When UAuGa (space group P6$_{3}$/mmc) is calculated with r2SCAN, the frequency of the lowest Γ-point optical mode (negative values denote imaginary frequencies) is 77.36 cm-1.
We ran SevenNet-l3i5 (machine-learned potential) on AuCuF$_{6}$ (space group R$\bar{3}$) and found that its frequency of the lowest Γ-point optical mode (negative values denote imaginary frequencies) is 93.96 cm-1.
When Mn$_{6}$FeCo$_{5}$ (space group Immm) is calculated with MACE-MPA-0 (machine-learned potential), the frequency of the lowest Γ-point optical mode (negative values denote imaginary frequencies) is 114.2 cm-1.
We ran SevenNet-l3i5 (machine-learned potential) on VCrC (space group P-31m) and found that its frequency of the lowest Γ-point optical mode (negative values denote imaginary frequencies) is 89.77 cm-1.
When CoNiFe$_{6}$ (space group Cmmm) is calculated with PET-OMat-S (machine-learned potential), the frequency of the lowest Γ-point optical mode (negative values denote imaginary frequencies) is 36.06 cm-1.
We ran SevenNet-0 (machine-learned potential) on Mo2CrN (space group P63/mmc) and found that its frequency of the lowest Γ-point optical mode (negative values denote imaginary frequencies) is 11.15 cm-1.
We ran PET-OMat-S (machine-learned potential) on Ca2Ni4AgBi3 (space group P-4m2) and found that its frequency of the lowest Γ-point optical mode (negative values denote imaginary frequencies) is -40.60 cm-1.
When C$_{3}$H$_{5}$AuClN (space group P2$_{1}$/m) is calculated with HSE06+D3(BJ), the frequency of the lowest Γ-point optical mode (negative values denote imaginary frequencies) is 30.37 cm-1.
When NbCo4Mo5 (space group P4/mmm) is calculated with PET-OMat-S (machine-learned potential) (remark: doubtful: it relaxed to a cell whose proportions differ from the given one's by over 8%), the frequency of the lowest Γ-point optical mode (negative values denote imaginary frequencies) is 59.50 cm-1.
We ran PET-MAD-S 1.6+D3(BJ) (machine-learned potential) on Cs$_{2}$Na$_{3}$Br$_{5}$ (space group C2/m) and found that its frequency of the lowest Γ-point optical mode (negative values denote imaginary frequencies) is 42.74 cm-1.
When C$_{28}$H$_{26}$N$_{4}$S$_{4}$ (space group P$\bar{1}$) (at 4.5 GPa) is calculated with r²SCAN+D3(BJ), the frequency of the lowest Γ-point optical mode (negative values denote imaginary frequencies) is 51.80 cm-1.
We ran r2SCAN on In$_{2}$SeS (space group P2/m) (remark: doubtful: it relaxed to a cell whose proportions differ from the given one's by over 8%) and found that its frequency of the lowest Γ-point optical mode (negative values denote imaginary frequencies) is 38.46 cm-1.